ScHf2Al9 (P4/mmm), Pb substituting for Al (site 4 of 4), 1 in 36; rev-vdW-DF2 (remark: doubtful: it includes the strain energy of another functional's geometry); substitution energy: 2.0 eV
Rh7Ni (Fm-3m), Zn substituting for Ni, 1 in 4; HSE06 hybrid DFT (remark: doubtful); substitution energy: -0.9 eV
YPdZn (P31m), Ga substituting for Zn, 1 in 9; DFT (PBEsol); substitution energy: -0.5 eV
B1 thorium monocarbide, oxygen incorporated on the carbon sublattice, 1 out of 16; SevenNet-0 (machine-learned potential); substitution energy: -5.4 eV
Co₃Fe₅B₄ (Cm), manganese incorporated on the iron sublattice (site 4 of 5), 1 out of 15; HSE06 hybrid DFT (remark: doubtful: it includes the strain energy of another functional's geometry); substitution energy: 0.4 eV
pyrochlore iridate Y₂Ir₂O₇, indium incorporated on the iridium sublattice, 1 out of 8; PET-OMat-S (machine-learned potential); substitution energy: -1.5 eV
K2NiF4-type Ca2SiO4 (I4/mmm), Ru substituting for Ca, 1 in 10; PET-OMat-S (machine-learned potential); substitution energy: 8.5 eV
ordered MoSe₁.₅Te₀.₅ (Pm), indium incorporated on the molybdenum sublattice (next to 2 Mo, 5 Se and 1 Te), 1 out of 8; rVV10; substitution energy: 1.5 eV
palmierite-type Nb₂Ba₃O₈ (R3̄m), calcium incorporated on the barium sublattice (6-fold site), 1 out of 12; r2SCAN+D3(BJ); substitution energy: 0.5 eV
Ba3RuFe2O9 (P-3m1), Os substituting for Fe, 1 in 4; r2SCAN meta-GGA (remark: doubtful); substitution energy: 0.5 eV
bismuth ferrite (R3̄), zinc incorporated on the bismuth sublattice, 1 out of 8; vdW-DF-cx (remark: doubtful: it includes the strain energy of another functional's geometry); substitution energy: -2.9 eV
Ir₃Cr (Pm3̄m), ruthenium incorporated on the chromium sublattice, 1 out of 8; MACE-MPA-0 (machine-learned potential); substitution energy: 0.9 eV
Zr2Sn3S10 (P-3m1), In substituting for Sn (site 2 of 2), 1 in 9; HSE06+D3(BJ) (remark: doubtful: it includes the strain energy of another functional's geometry); substitution energy: 1.2 eV
Ga3PAsSb (P3m1), Ge substituting for P (site 1 of 2), 1 in 8; r2SCAN+SOC; substitution energy: 0.8 eV
TiIrSi (P31m), W substituting for Ti, 1 in 9; DFT-LDA (remark: doubtful: it includes the strain energy of another functional's geometry); substitution energy: 1.8 eV
trititanium aluminide (P6₃/mmc), copper incorporated on the aluminum sublattice, 1 out of 12; TM (remark: doubtful: it includes the strain energy of another functional's geometry); substitution energy: 1.5 eV
Au₆NiMg (P4/mmm), calcium incorporated on the magnesium sublattice, 1 out of 4; mBEEF; substitution energy: 0.2 eV
NiAs-type PtSn (P63/mmc), Si substituting for Pt, 1 in 16; HSE06 hybrid DFT (remark: doubtful: it includes the strain energy of another functional's geometry); substitution energy: 2.5 eV
β-TaNO (P2₁/c), arsenic incorporated on the nitrogen sublattice, 1 out of 16; r2SCAN+SOC (remark: doubtful: it includes the strain energy of another functional's geometry); substitution energy: 6.1 eV
SnCs₂Cl₄Br₂ (I4/mmm), oxygen incorporated on the chlorine sublattice, 1 out of 16; MACE-MPA-0 (machine-learned potential) (remark: doubtful); substitution energy: 1.4 eV
TaW3S5Se3 (P3m1), Nb substituting for W (site 1 of 3), 1 in 9; r2SCAN meta-GGA (remark: doubtful: it includes the strain energy of another functional's geometry); substitution energy: -1.2 eV
In2AlN3 (P3m1), S substituting for N (site 2 of 6), 1 in 18; DFT-LDA (remark: doubtful: it includes the strain energy of another functional's geometry); substitution energy: 0.8 eV
Al₃Ag₄MgCa₂ (P4̄m2), gallium incorporated on the magnesium sublattice, 1 out of 4; DFT-LDA (remark: doubtful: it includes the strain energy of another functional's geometry); substitution energy: -0.1 eV
scandium oxyfluoride (P4₁2₁2), selenium incorporated on the oxygen sublattice, 1 out of 16; MACE-MPA-0 (machine-learned potential); substitution energy: 5.0 eV
Co₅Si₃ (P6₃/mcm), iron incorporated on the cobalt sublattice (8-fold site), 1 out of 20; r2SCAN+rVV10 (remark: doubtful: it includes the strain energy of another functional's geometry); substitution energy: -0.1 eV
In2AlP3 (C2221), Hg substituting for In (site 1 of 2), 1 in 8; r2SCAN meta-GGA; substitution energy: 1.9 eV
ordered BiSbSe₀.₅Te₂.₅ (C2/m), tin incorporated on the bismuth sublattice, 1 out of 6; MACE-MPA-0+D3(BJ) (machine-learned potential); substitution energy: 0.0 eV
B2 rhodium aluminide, lead incorporated on the rhodium sublattice, 1 out of 16; HSE06 hybrid DFT; substitution energy: 6.8 eV
B8 aluminum arsenide, nickel incorporated on the aluminum sublattice, 1 out of 18; HSE06 hybrid DFT (remark: doubtful: it includes the strain energy of another functional's geometry); substitution energy: 0.8 eV
6R-tantalum diselenide, yttrium incorporated on the tantalum sublattice (site 1 of 2), 1 out of 8; optB88-vdW (remark: doubtful: it includes the strain energy of another functional's geometry); substitution energy: -1.7 eV
Al₅Ag (P3̄m1), lead incorporated on the aluminum sublattice (site 1 of 3), 1 out of 20; MACE-MPA-0 (machine-learned potential); substitution energy: 1.4 eV
chalcopyrite CuBSe₂, tin incorporated on the copper sublattice, 1 out of 8; OFR2 (remark: doubtful: it includes the strain energy of another functional's geometry); substitution energy: 3.3 eV